At the LDA level, Mn3Ga [Fm-3m, #225] (remark: not the ground state; doubtful: it includes the strain energy of another functional's geometry) shows a ΔHf of 0.37 eV atom⁻¹.
According to PBEsol, MoCo4 [I4/m, #87] has a calculated Eg of 0.00 eV.
At the HSE06 level, YScAu2Ge2 [P3m1] (+1.6% biaxial strain in the (0001) plane) shows a calculated Eg of 0.00 eV.
According to PET-OMat-S (machine-learned potential), MoRe8 [I4/mmm, #139] has a ΔHf of 0.28 eV atom⁻¹.
At the r²SCAN level, Cu2InGaO4 [P2/m, #10] shows a ΔHf of -1.41 eV atom⁻¹.
At the PBEsol+D3(BJ) level, K2AuSb [Cmcm, #63] shows a volume per atom of 29.9 Å³/atom.
According to HSE06, AlGa2P2Sb [Imm2, #44] has a lattice parameter a of 4.023 Å, a b lattice parameter of 4.022 Å, a c of 17.12 Å, a ρ of 4.198 g/cm³, a mean nearest-neighbour distance of 2.434 Å and a mean interatomic distance between aluminum and its 4 nearest neighbouring atoms of 2.502 Å.
At the PBEsol+DMFT level, D022 VPt3 [I4/mmm, #139] (under biaxial strain of +3% in the (100) plane, other dimensions fixed) shows a maximum PM-phase persistent d-shell moment of 0.791 μ_B, a largest instantaneous d-shell magnetic moment of 2.039 μ_B and a quasiparticle mass enhancement factor m*/mb of 1.502.